First-principles data

An O atom (of a hydroxyl; neighbours In at 2.20 Å (which has 6 O), In at 2.24 Å (5 O), In at 2.26 Å (5 O); H at 0.980 Å; 0.98 Å from the defect) at interstitial H (charge +1; as a hydroxyl; nearest metals Zn at 2.5 Å, Ga at 2.6 Å, In at 2.6 Å, In at 2.7 Å and In at 2.7 Å) in non-crystalline In–Ga–Zn oxide with [In]:[Ga]:[Zn] = 2:3:1 was studied in LAK ΔSCF on r2SCAN geometries (remark: a learned potential made the glass; without the cell's charged background, about 0.2 eV higher per unit of positive charge), where its core-electron binding energy shift ΔCEBE of O 1s from the O mean in the defect-free film equals 1.51 eV.
Within HSE06 ΔSCF on r2SCAN+rVV10 geometries, a Hf atom (in a molecule with no bond to the surface; bonded to 3 N and 5 C) of intact adsorbed HfCp(NMe2)3 on (OH + H)/Si(100)-(2×1) (one pair per dimer, all OH on one side of the row) (coverage 0.85 × 10¹⁴ cm⁻²) (remark: not checked against measurements; the surface is metastable, as it has a lower form; less sure for a transition metal in a compound) is found to have a Hf 4f7/2 core-level shift relative to Hf bonded to 3 N and 5 C in gas-phase HfCp(NMe2)3 of 0.06 eV.
A recoiling Ga atom in InGaAs2 (CuAu-ordered zinc blende structure, bonded to 4 As, 144-atom cell at 0 K, kicked along [-0.61 -1 0.69], 12° from pointing at a bonded neighbour, on a line that passes 0.5 Å from the As atom 2.4 Å ahead, one trajectory after a recoil of 15.7 eV) was studied in r2SCAN molecular dynamics, where its potential energy increase ΔU with respect to the ideal lattice after 650.39 fs equals 9.09 eV and its potential energy increase ΔU with respect to the ideal lattice after 980.39 fs equals 7.83 eV.
Within HSE, the hydrogen–tantalum complex (H_i–Ta_Hf) in monoclinic hafnium oxide (P2_1/c, No. 14) (μ_tot(q = +1) = 1 μB, μ_tot(q = 0) = 0 μB, q = +1 in a metastable atomic configuration) (remark: one charge is never the lowest (negative U); a lower electronic state was found; such values missed their lab check) is found to have a reorganization energy in charge state +1, from the optimized geometry of charge state 0 of 2.20 eV and a reorganization energy in charge state 0, from the optimized geometry of charge state +1 of 3.21 eV.
Within RPBE//r2SCAN+rVV10, the reaction Zr* + PMe3(g) → Zr(PMe3)* at a top Zr atom (originally bonded to 6 F; already out on the surface, 6.4 Å from its lattice site) on F-covered monoclinic ZrO2(-111), 18.0 F atoms/nm² (restructured surface, 1.33 nm² supercell) (remark: not checked against measurements; a state may be metastable; the surface has many rebuilt forms, and lower ones may exist; the surface is metastable, as it has a lower form) is found to have a ΔE_uptake of the ligand of -0.29 eV.
A nickel atom occupying a zinc lattice site in ordered inverse spinel zinc orthostannate (P4_122, No. 91) (substitutional site 4a, coordination number 6 with O ligands, mean bond length at the site 2.13 Å) was studied in r²SCAN, where its QTAIM charge of the Ni atom with the defect in the +2 charge state equals 1.54 e, its QTAIM charge of the Ni atom with the defect in the +1 charge state equals 1.44 e and its QTAIM charge of the Ni atom with the defect in the 0 charge state equals 1.28 e.
F on C's site next to Ga on Si's site in 4H-SiC (P63mc) (in its lowest form at each charge) was studied in HSE (remark: not checked against measurements), where its minimum principal component of the elastic dipole tensor, charge state +2, Fermi level at the valence band maximum (positive for expansion) equals 6.7 eV, its intermediate principal double-force moment of the defect (elastic dipole, positive = expansive), charge +2, Fermi level at the top of the valence band equals 12.2 eV and its maximum eigenvalue of the elastic dipole tensor P_ij for q = +2 and E_F = E_VBM (positive = expansive) equals 13.1 eV.
An O atom (bonded to 1 In, 1 Ga and 1 Zn; 2.35 Å from the defect) at an O vacancy holding one H (charge -1; as H on metal; the missing O was bonded to 2 Ga and 1 Zn; nearest metals Ga at 1.6 Å, Zn at 1.7 Å, Ga at 1.9 Å, Ga at 2.9 Å and Zn at 3.4 Å) in non-crystalline In–Ga–Zn oxide with [In]:[Ga]:[Zn] = 1:3:2 was studied in LAK on r2SCAN geometries (remark: such values missed their lab check; a learned potential made the glass; it may ionize in a larger cell; metals trap two of the electrons, and in HSE06 such forms are almost never as stable as charge +1), where its ¹⁷O QCC (C_Q) equals 5.14 MHz.
Ca on Al's site in alpha-Al2O3 (R-3c) (charge 0, spin 1/2, about C1 symmetry) was studied in r2SCAN on HSE06 geometries, where its net spin magnetization summed over all Al sites equals -0.01 electrons, its net spin magnetization summed over all Ca sites equals 0.01 electrons and its net spin magnetization summed over all O sites equals 1.00 electrons.
A C atom (bonded to 2 H, N and C; one of 2 alike) of intact adsorbed HNEt2 on clean Ir(111) (coverage 0.98 × 10¹⁴ cm⁻²) was studied in PBEsol ΔSCF on r2SCAN+rVV10 geometries (remark: not checked against measurements), where its core-level C 1s binding-energy shift (relative to C bonded to 2 H, N and C in gaseous HNEt2, after adding the adsorbate-free surface's work function) equals -0.33 eV.
an adlayer of acac on Rh(100) (1.16 nm² cell, acac: acetylacetonate) was studied in r2SCAN+rVV10//rev-vdW-DF2 (remark: not checked against measurements; a forced packing, past saturation), where its integral formation energy per adsorbate at 5.2 nm⁻² coverage, vs. CH4(g), H2O(g) and H2(g) equals 5.69 eV.
t-Hf0.5Zr0.5O2 (space group P42/nmc) with uncompensated vacancies on 3.12% of the O sublattice (in-plane lattice fixed to the polar phase's (111) plane at +2% biaxial strain, most stable orientation of this phase, one Hf16Zr16O62 special quasirandom structure) was studied in DFT-LDA (remark: the same calculation in r2SCAN+rVV10 missed its lab check; the tetragonal cell is distorted, and is tetragonal only on average), where its total energy difference with respect to the Pca2_1 ferroelectric film equals 16.2 meV per formula unit.
An ordered monolayer of the carboxylic acid C12H22O2 (R-COOH → RCOO* + ½ H2, R = undec-10-enyl) on bare NiAl(110) (3.46 molecules per nm², 2 per cell) was studied in r2SCAN+rVV10 on rev-vdW-DF2 geometries (remark: not checked against measurements), where its monolayer formation energy per molecule from the uncoated substrate and the vapor (negative values favorable) equals -2.28 eV and its work function of the bare surface equals 4.86 eV.
F randomly substituted for Si in nickel monosilicide (NiSi) (Pnma, No. 62) (defect-to-lattice-site ratio 6.2:100, corresponding to 12% of the silicon positions) was studied in GGA-PBEsol (remark: many defects may have changed form on relaxing; a cell changed shape, which a film might not allow), where its density of states at the Fermi level equals 0.32 states/(eV atom).
Within DD-PBE0 on HSE06 geometries, the potassium–magnesium complex (K_i–Mg_Si) in α-quartz silica (charge 0, spin 1/2, about C1 symmetry, nucleus: O with 1 Si at 1.61 Å, 1 Mg at 2.03 Å and 1 K at 2.43 Å, 2.37 Å from the atom with the most spin) (remark: HSE06, which gave the structure, may spread the hole too far) is found to have a ¹⁷O Fermi contact term of -86.7 MHz, an anisotropic ¹⁷O hyperfine coupling constant b (A∥ = a + 2b) of -47.1 MHz, a ¹⁷O quadrupolar coupling constant C_Q of -5.47 MHz and a net unpaired spin inside the atomic Voronoi polyhedron of 0.284 electrons.
InAlP2 (P-4m2) with O replacing 3.12% of the P atoms, i.e. 6.8×10²⁰ O atoms per cm³ (periodically doped ordered alloy, neutral impurities, r2SCAN cell parameters from before doping, excluding SOC) was studied in TASK on r2SCAN geometries (remark: not checked against measurements), where its doping-induced energy shift of the lowest sublevel of the split minority-spin conduction band minimum equals 0.051 eV, its spectral weight of the lowest minority-spin CBM-derived level equals 49 %, its minority-spin CB edge shift (doped − undoped), second-lowest split level equals 0.163 eV and its minority-spin spectral weight of the second-lowest level of the split conduction band edge equals 38 %.
a near-interface As dangling bond in Al2O3/In0.5Ga0.5As(110) with two As-Ga back bonds and one As-In back bond (1.0 Å into the In0.5Ga0.5As from interface 1, the upper (110) face of In0.5Ga0.5As against Al2O3, total charge 0, reaction: among the atoms of As• + HCl, a step that breaks As-Ga, Al-O, Al-O, Al-O, Al-Cl and O-H and forms As-Cl, Ga-O, Al-O, Al-H, O-Al, Al-O and Al-H) was studied in r2SCAN + transition-state theory with a kT/h prefactor (remark: one path at one site in one model; a more direct path may be much lower; may include a change elsewhere in the stack; the reactants have a lower arrangement; not checked against measurements), where its common logarithm of the forward rate coefficient in s⁻¹, with zero-point correction, at 125 °C equals -11.8 and its common logarithm of the forward rate coefficient in s⁻¹, with zero-point correction, at 400 °C equals -1.5.
the polar Pca2₁ phase of ZrO2 with 6.25 cat.% Al and H on 3.12% of anion sites (cell and ions relaxed to zero stress, single Zr30Al2O62H2 SQS cell) was studied in r2SCAN+rVV10 (remark: not checked against measurements), where its K_VRH equals 200 GPa and its G_VRH equals 100 GPa.
Within optB86b-vdW, a bilayer of HfSSe (Se-Hf-S from the bottom) on HfSSe (S-Hf-Se from the bottom) sliding from AbC AcB to AbC BaC stacking (registry given bottom first, anions in caps) (remark: not checked against measurements) is found to have a lattice constant a (taken from the isolated layer and kept fixed) of 3.669 Å, a change in the electrostatic potential jump, upper minus lower vacuum of -165.9 mV, a switchable 2D polarisation (half the magnitude of the change in vertical dipole per unit area) of 0.734 pC/m, a 2D elastic stiffness constant C11 of the monolayer of 78.3 N/m and a 2D elastic stiffness constant C12 of the monolayer of 15.2 N/m.
Pt dissolved in palladium silicide (Pd2Si) (P-62m, No. 189) (rich limits from the elemental reference phases or the onset of spontaneous vacancy formation, neglecting secondary compound phases) was studied in PBEsol on r2SCAN geometries (remark: the same calculation in r2SCAN missed its lab check), where its equilibrium E_a for Pd-vacancy-assisted diffusion from the ground-state site, Pd-rich equals 2.92 eV and its Q (V_Pd mechanism, equilibrium, Si-rich, from the most stable site) equals 1.77 eV.
A C atom (bonded to 3 C and Ru) of intact adsorbed Ru(EtCp)2 on bare β-Si3N4(0001) (coverage 0.67 per nm²) was studied in r2SCAN on r2SCAN+rVV10 geometries (remark: the surface is metastable, as it has a lower form; partly dissociated, with a bond stretched by over 18%), where its net Bader charge of the carbon atom in the ground state equals -0.04 e.
Ge on P's site in zinc-blende GaP (F-43m) (charge 0, spin 1/2, about C1 symmetry, nucleus: P with 4 Ga at 2.36 to 2.38 Å, 3.89 Å from the atom with the most spin) was studied in DD-PBE0 on HSE06 geometries (remark: sensitive to the k-mesh; the isotropic part lacks core polarization), where its isotropic ³¹P hyperfine coupling constant equals 22.1 MHz and its ³¹P anisotropic hyperfine coupling constant b (A∥ = a + 2b) equals 21.3 MHz.
Within PBEsol on HSE06 geometries, the vacancy–nitrogen complex (V_In–N_O) in bixbyite indium oxide (charge +1, spin 1/2, on the In site with 6 O at a mean 2.19 Å, about C1 symmetry, nucleus: In with 6 O at 2.14 to 2.25 Å, 3.0 Å from the atom with the most spin) (remark: this charge is never the stable one; rough, as it's sensitive to the k-mesh; the isotropic part lacks core polarization) is found to have an A_iso(¹¹⁵In) of 120 MHz and a ¹¹⁵In dipolar hyperfine coupling T (A∥ = A_iso + 2T) of 6.65 MHz.
the elementary step COOH* → CO2* + H* at the Si/Ti-terminated (0001) surface of Ti5Si3 was studied in RPBE//rev-vdW-DF2 (remark: not checked against measurements; the program warned about an electronic state), where its energy change of the surface reaction, each species adsorbed on its own equals -1.80 eV.
Within r²SCAN, N on O's site next to Na on Zn's site in wurtzite ZnO (P63mc) (charge -1, C3v symmetry, local vibrational mode: the 2nd highest of 2, in a phonon gap) (remark: its lab check passed, but had no case like this) is found to have a Δω_harm (¹⁴N → ¹⁵N at the defect N) of -4.7 1/cm.
Within HSE, a boron atom occupying a beryllium lattice site in wurtzite beryllium oxide (P6_3mc, No. 186) (μ_tot(q = -2) = 1 μB, μ_tot(q = -3) = 0 μB, q = -3 in a metastable atomic configuration) (remark: it has rearranged away from the named sites; one charge is never the lowest (negative U)) is found to have a generalized coordinate change ΔQ, charge states -2/-3 of 2.10 amu^½ Å and a largest atomic displacement between the -2 and -3 charge states of 0.27 Å.
Within r²SCAN, Mo interstitial in a-Al2SiO5 (q = 0, mean over supercells) (remark: a learned potential made the glass) is found to have a Bader charge on the molybdenum (Mo) atom before migration of 1.42 e, a total magnetisation at the starting point of the migration path of 3 μ_B, a Mo nearest-neighbor distance before migration of 2.00 Å and a strain energy of the glass in the initial state of migration of 8.85 eV.
Within TASK, the O_N centre near the interface of Al2O3-capped Al0.25Ga0.75N(0001) (3.6 Å from the Al2O3/Ga-face Al0.25Ga0.75N(0001) interface (interface 1), on the Al0.25Ga0.75N side) (remark: one site in one model; the same calculation in HSE06 missed its lab check) is found to have an E(+1/-1) − E_V, with E_V of Al0.25Ga0.75N of 3.59 eV.
a single Al adatom on Al(111) with 25% of the surface-layer atoms replaced by W was studied in GGA-PBEsol (remark: the same calculation in r2SCAN+rVV10 missed its lab check on metal adatoms; the added element's arrangement is assumed), where its adsorption energy referenced to the isolated gas-phase atom (negative if bound) equals -3.163 eV.
Within HSE06 on r2SCAN+rVV10 geometries, Pca2₁ Hf0.5Zr0.5O2 with 6.25% Sn on the cation sites ((111) epitaxial film, +2% biaxial strain, alloy modeled by one Hf15Zr15Sn2O64 SQS, polarization reversal of 32 formula units along the lowest path found without constraints) is found to have a computed band gap (at the transition state) of 5.66 eV.
the aqueous cleavage of the In-O bond of In(OH)2(H2O)-OSn(OH)3 (a cluster model of an oxide of In, Ga, Zn or Sn, such as IGZO or ITO) by F⁻ (3 added explicit waters, c(etchant) = 1 mol/L, via initial addition of the new group to the metal) was studied in ωB97M-V/C-PCM//B3LYP-D4 (remark: this method missed its lab check; the change with temperature is unreliable; the metal has fewer neighbors than in many solids, so may react far more easily than its film; the metal may hold too few waters; ωB97M-V's barriers on metals are below measured ones; forms with a further bridge, which can be much lower, were left out), where its log10 of the Eyring rate constant per bond (s⁻¹) at 80 °C and 1 M etchant equals 6.9.
An Al atom (bonded to O and 2 C, and to N of the surface) of intact adsorbed AlMe2(OiPr) on (111) surface of TiN with a full NH overlayer where the next nitrogen layer would lie (coverage 1.08 × 10¹⁴ cm⁻²) was studied in r2SCAN ΔSCF on r2SCAN+rVV10 geometries (remark: not checked against measurements; an idealized termination; the hole is probably overscreened in this small cell), where its core-level Al 2p3/2 binding-energy shift (relative to Al bonded to O and 2 C in gaseous AlMe2(OiPr), after adding the adsorbate-free surface's work function) equals -3.87 eV and its final-state (screening) part of the Al 2p3/2 shift (relative to Al bonded to O and 2 C in gaseous AlMe2(OiPr), after adding the adsorbate-free surface's work function) equals -1.91 eV.